HSE06-D3(BJ)//r2SCAN+rVV10 predicts that the etch step (*O)3Si(OCH3) + HCl(g) → (*O)3SiCl + CH3OH(g) (HCl replacing OCH3) on α-cristobalite SiO2(101) with 4.9 single silanols per nm² (1.63 nm² cell) (remark: not checked against measurements) has an E_ads of the reactant (negative if bound) of -0.49 eV, an energy of reaction for infinitely separated reactants and products of 0.17 eV, a reaction energy before product desorption (relative to isolated reactants) of -0.11 eV and an E_des of the gaseous product of 0.29 eV.
ωB97M-V//r2SCAN+rVV10 gives the etch step (*Si)2(*SiH)SiH + HCl(g) → (*Si)2SiHCl + *SiH2 (HCl breaking the Si-Si dimer bond) on Si(100)-(2×1), with one H on each dimer atom (1.18 nm² cell) (remark: not checked against measurements) a reactant adsorption energy before reaction (negative means binding) of -0.14 eV and a reaction energy relative to the separated reactants of -1.02 eV.
RPBE//r2SCAN+rVV10 predicts that the reaction Si3H8(g) → SiH(SiH3)2* + H* (dissociative adsorption) at the two atoms of one dimer (bare Ge and bare Ge) on otherwise hydrogen-covered silicon (001)-(2×1) surface (2.36 nm² cell) (remark: not checked against measurements) has a reactant adsorption energy (negative if bound) of 0.17 eV and a reaction energy from separated reactants to product of -0.98 eV.